First-principles data

## KNaTe (space group F-43m)
AK13 results
mean electron effective mass: 0.49 m_e

## Sr2AgLi2NaS4 (space group Cm)
LDA results
mean electron effective mass: 0.25 m_e

## LiNbOsSn (space group F-43m)
N12 results
mean electron effective mass: 0.39 m_e

## AlPS2Se2 (space group P1)
LDA results
mean electron effective mass: 0.59 m_e

## Hg2Ag2P2Se5S3 (space group P1)
PBEsol results
mean electron effective mass: 0.16 m_e

## Ga2In3As5 (space group Imm2)
HISS results
mean electron effective mass: 0.05 m_e
expt.: Ga0.4In0.6As (alloy, F-43m): electron mass 0.038 m_e (300 K, n-type, n = 1e18 to 1e19 cm-3, infrared reflectivity)

## Hf2SrBaO6 (space group Imm2)
MS2 results
mean electron effective mass: 0.59 m_e

## HgBeS2 (space group Cm)
r2SCAN results
mean electron effective mass: 0.22 m_e

## scheelite NbLuO4
PBEsol results
remark: doubtful
mean electron effective mass: 2.11 m_e

## CdAu2SiSe2Te2 (space group C2)
PBEsol+D3 results
mean electron effective mass: 0.20 m_e

## Li2GeMoN4 (space group I-4)
r²SCAN+rVV10 results
mean electron effective mass: 0.63 m_e

## Mg3PBrI2 (space group Pm)
LDA results
mean electron effective mass: 0.23 m_e

## Zn5SeS3Te (space group Cm)
r2SCAN results
mean electron effective mass: 0.16 m_e

## Na2Cs2OAt2 (space group I4/mmm)
HSE06 results
mean electron effective mass: 0.28 m_e

## CSbO3 (space group R-3m)
r²SCAN+D3(BJ)-ATM results
mean electron effective mass: 0.39 m_e

## Zn2GeSiSbAs3 (space group P1)
r2SCAN results
mean electron effective mass: 0.16 m_e

## Rb2PtF4Cl2 (space group I4/mmm)
r²SCAN-L results
mean electron effective mass: 0.74 m_e

## SrLuAgS3 (space group Cmcm)
r2SCAN results
mean electron effective mass: 0.64 m_e

## BaB2ZrS3O3 (space group P1)
r2SCAN results
mean electron effective mass: 2.29 m_e

## PbMgCd2Zn2Se6 (space group Cm)
HISS results
mean electron effective mass: 0.34 m_e

## Ca5Au2O8 (space group I4/mmm)
r2SCAN results
mean electron effective mass: 0.54 m_e

## H2Pb2SOI2 (space group Cm)
optB86b-vdW results
mean electron effective mass: 0.35 m_e

## AuNa2KSe2 (space group Pnnm)
HSE06 results
mean electron effective mass: 0.62 m_e

## TlCaSbCl6 (space group P312)
r²SCAN+SOC results
mean electron effective mass: 1.20 m_e

## CuHg2AlS4 (space group I-4)
PBEsol results
remark: doubtful: the gap is so narrow that the bands may be inverted
mean electron effective mass: 0.05 m_e

## HgAg2Br2I2 (space group P1)
PBEsol results
mean electron effective mass: 0.21 m_e

## Rb2ScGaBr6 (space group R-3)
WC results
remark: doubtful
mean electron effective mass: 0.96 m_e

## β-HfBaP2O8
r2SCAN results
mean electron effective mass: 0.75 m_e

## AuPbSnI7 (space group P1)
PBEsol results
remark: doubtful
mean electron effective mass: 0.44 m_e

## Ca2C3 (space group C2/m)
PBEsol results
remark: doubtful
mean electron effective mass: 0.58 m_e

## Cu2CdSiO4 (space group C2/m)
r2SCAN results
mean electron effective mass: 0.50 m_e

## Al2SeS (space group R3m)
PBEsol+D3 results
mean electron effective mass: 0.44 m_e